{"formula": "AsIrTi", "sg": "P-62m, no. 189", "xc": "PET-OMat-S (machine-learned potential)", "Hill-averaged shear modulus GH [GPa]": 59.33, "VRH-averaged elastic modulus E [GPa]": 160.8, "C11 [GPa]": 289.4, "C12 [GPa]": 159.0, "C13 [GPa]": 134.2, "C33 [GPa]": 240.4}
{"formula": "Al5As2Sb3", "sg": "I-4m2, no. 119", "xc": "mBJ", "calculated Eg (direct) [eV]": 1.440}
{"formula": "Ca4Cd", "sg": "I4/m", "xc": "PET-OMAD-S (machine-learned potential)", "formation energy from the elements [eV atom⁻¹]": -0.13}
{"formula": "AgS2Y", "sg": "Pmm2, no. 25", "xc": "HSE", "remark": "doubtful", "calculated band gap Eg [eV]": 0.33}
{"formula": "I6NbO2Ta", "sg": "Cm, no. 8", "xc": "MACE-MPA-0+D3(BJ) (machine-learned potential)", "average volume per atom [Å^3/atom]": 31.1}
{"formula": "C2FHf3", "sg": "P-3m1, no. 164", "xc": "HSE12s+SOC", "electronic density of states near the Fermi level (within about 0.2 eV) [states/eV per atom]": 0.246}
{"formula": "HfN3Zr2", "sg": "P-6m2, no. 187", "xc": "GGA-PBEsol", "ρ(300 K) [micro-ohm cm]": 15.7}
{"formula": "Sc2PdZn", "sg": "P4/mmm", "xc": "GGA-PBEsol", "a-axis length [Å]": 3.297, "c-axis lattice parameter [Å]": 6.506, "D_calc [g/cm3]": 6.146, "average nearest-neighbor distance [Å]": 2.836, "mean interatomic distance between palladium and its 8 nearest neighbouring atoms [Å]": 2.830}
{"formula": "ScAlN2", "sg": "P4mm", "xc": "HSE", "average volume per atom [Å^3/atom]": 9.9}
{"formula": "Rb4HIBr2", "sg": "P2/m", "xc": "PBEsol+D3(BJ)", "remark": "doubtful", "harmonic mean of the directional hole effective masses [m_0]": 5.995}
{"formula": "titanium(IV) oxide(B)", "case": "under +0.75% shear between [001] and [010]", "xc": "rigid-ion Morse (force field)", "remark": "doubtful: it relaxed to a cell whose proportions differ from the given one's by over 8%", "energy difference ΔE with respect to the unstrained lattice [meV per atom]": 0.193, "shearing stress [GPa]": 0.656}
{"formula": "Co6TaV", "sg": "Cmmm, no. 65", "xc": "BEEF-vdW", "remark": "doubtful", "formation energy from the elements [eV atom⁻¹]": -0.10}